Computed values

* amorphous Si3N4 with 4.3×10¹⁴ cm⁻² NH2 and 4.3×10¹⁴ cm⁻² NH, full inhibitor layer of benzaldehyde (bound by benzaldehyde + H* → C7H7O*), in-plane cell area 1.16 nm², areal density of 4.3 molecules/nm²: HSE06-D3(BJ)//r2SCAN+rVV10 (remark: r2SCAN+rVV10 missed its lab check on layers' densities and losses; one patch of a glass that a learned potential made; the slab has a lower form; this layer may not form) mean reaction energy per molecule -1.00 eV, reaction energy of putting back the most weakly held molecule -0.90 eV
* clean (100) surface of TiN, full inhibitor layer of trimethoxy(phenyl)silane (bound by SiPh(OMe)3 → SiC8H11O2* + CH3O*), in-plane cell area 1.78 nm², areal density of 1.1 molecules/nm²: r2SCAN+rVV10 (remark: this method missed its lab check on layers' densities and losses; the full layer's count is a toss-up) mean reaction energy per molecule -2.18 eV, reaction energy of putting back the most weakly held molecule -2.31 eV
* amorphous SiO2 with 4.1 OH per nm², full inhibitor layer of CF3C2H4SH (bound by CF3C2H4SH + OH* → C3H4SF3* + H2O), 1.45 nm² cell, 3.4 molecules per nm²: rev-vdW-DF2//r2SCAN+rVV10 (remark: r2SCAN+rVV10 missed its lab check on layers' densities and losses; one patch of a glass that a learned potential made; the full layer is unfavourable at 200 °C and 100 Pa; the slab has a lower form; this layer may not form) mean reaction energy per molecule 0.39 eV, reaction energy of putting back the most weakly held molecule 0.46 eV
* a-TiO2 (4.1 OH/nm²), full inhibitor layer of acetic acid (bound by AcOH + OH* → C2H3O2* + H2O), in-plane cell area 1.46 nm², areal density of 4.1 molecules/nm²: optB88-vdW//r2SCAN+rVV10 (remark: r2SCAN+rVV10 missed its lab check on layers' densities and losses; one patch of a glass that a learned potential made) mean reaction energy per molecule -0.28 eV, reaction energy of putting back the most weakly held molecule -0.27 eV
* a-HfO2 (6.7 OH/nm²), full inhibitor layer of diethyl sulfide (bound by Et2S → Et2S*), in-plane cell area 1.19 nm², areal density of 2.5 molecules/nm²: rev-vdW-DF2//r2SCAN+rVV10 (remark: r2SCAN+rVV10 missed its lab check on layers' densities and losses; one patch of a glass that a learned potential made; this layer may not form) mean reaction energy per molecule -0.76 eV, reaction energy of putting back the most weakly held molecule -0.67 eV
* bare Ru(0001) slab, full inhibitor layer of 2,2,6,6-tetramethyl-3,5-heptanedione (enol) (bound by Hthd → C11H19O2* + ½ H2), in-plane cell area 1.57 nm², areal density of 1.9 molecules/nm²: optB88-vdW//r2SCAN+rVV10 (remark: r2SCAN+rVV10 missed its lab check on layers' densities and losses) mean reaction energy per molecule -1.35 eV, reaction energy of putting back the most weakly held molecule -0.82 eV
* bare W(110) slab, full inhibitor layer of benzoic acid (bound by PhCOOH → C7H5O2* + ½ H2), in-plane cell area 1.48 nm², areal density of 2.0 molecules/nm²: r2SCAN+rVV10 (remark: this method missed its lab check on layers' densities and losses) mean reaction energy per molecule -4.64 eV, reaction energy of putting back the most weakly held molecule -4.76 eV
* wurtzite CoO(0001) with 5.7 bridging OH per nm² (a model of cobalt's native oxide), full inhibitor layer of acetylacetone (enol) (bound by Hacac + OH* → C5H7O2* + H2O), 1.40 nm² cell, 2.8 molecules per nm²: optB88-vdW//r2SCAN+rVV10 (remark: r2SCAN+rVV10 missed its lab check on layers' densities and losses; this method nearly closes the oxide's gap) mean reaction energy per molecule -0.82 eV, reaction energy of putting back the most weakly held molecule -0.62 eV
* a-Al2O3 (7.2 OH/nm²), full inhibitor layer of (dimethylamino)dimethyl(3,3,3-trifluoropropyl)silane (bound by SiMe2(C2H4CF3)(NMe2) + H* → SiC5H10F3* + C2H7N), in-plane cell area 1.11 nm², areal density of 1.8 molecules/nm²: optB88-vdW//r2SCAN+rVV10 (remark: r2SCAN+rVV10 missed its lab check on layers' densities and losses; one patch of a glass that a learned potential made; the slab has a lower form) mean reaction energy per molecule -1.43 eV, reaction energy of putting back the most weakly held molecule -1.49 eV
* bare Cu(111) slab, full inhibitor layer of pyrrole (bound by pyrrole → C4H4N* + ½ H2), in-plane cell area 1.48 nm², areal density of 4.0 molecules/nm²: RPBE//r2SCAN+rVV10 (remark: r2SCAN+rVV10 missed its lab check on layers' densities and losses; the full layer is unfavourable at 200 °C and 100 Pa) mean reaction energy per molecule 1.13 eV, reaction energy of putting back the most weakly held molecule 1.40 eV
* bare Mo(110) slab, full inhibitor layer of ethanol (bound by EtOH → C2H5O* + ½ H2), in-plane cell area 1.54 nm², areal density of 5.9 molecules/nm²: r2SCAN+rVV10 (remark: this method missed its lab check on layers' densities and losses) mean reaction energy per molecule -1.69 eV, reaction energy of putting back the most weakly held molecule -1.06 eV